DFT results

Formula; Space group; System; Theory; Remark; Result
the aqueous cleavage of the Si-C bond of Si(OH)3-CH3 (a cluster model of a low-k organosilicate) by F⁻ with NH4⁺; -; 3 further explicit waters, etchant at 1 mol/L, its parts already together, associative path; PBE0-D3(BJ)/SMD//B3LYP-D4; "this method missed its lab check; the change with temperature is unreliable"; log10(k_Eyring/s⁻¹) per bond at 80 °C with 1 mol/L pre-associated etchant -12.7
InGaZnO4 quenched into the amorphous state at 270 K ps⁻¹; -; "In atom (bonded to 6 O; 3.64 Å from the defect) at an O vacancy (charge +2; the missing O was bonded to 1 In and 2 Ga; nearest metals Ga at 2.1 Å, In at 2.2 Å, Ga at 2.4 Å, Zn at 3.0 Å and Ga at 3.0 Å)"; LAK on r²SCAN geometries; "such values missed their lab check, which had only other elements; a learned potential made the glass; includes a lasting rearrangement of the glass"; ¹¹⁵In quadrupole coupling C_Q (eQV_zz/h) 188 MHz
D019 Mg3Sn; -; r2SCAN-optimized geometry; r²SCAN; -; "resistivity–mean free path product for transport along a, constant-λ approximation 12.6 ×10⁻¹⁶ Ω m²; product of bulk resistivity and electron mean free path for current along c, with constant mean free path 9.74 ×10⁻¹⁶ Ω m²; product of bulk resistivity and electron mean free path ρ_0λ (constant λ, conductivity averaged over directions) 11.5 ×10⁻¹⁶ Ω m²"
LaSi2 (lanthanum disilicide); I41/amd, tetragonal; Si interstitial (Si_i); RPBE + dilute-defect thermodynamics; not checked against measurements; effective defect formation energy in the stoichiometric compound at low temperature 2.33 eV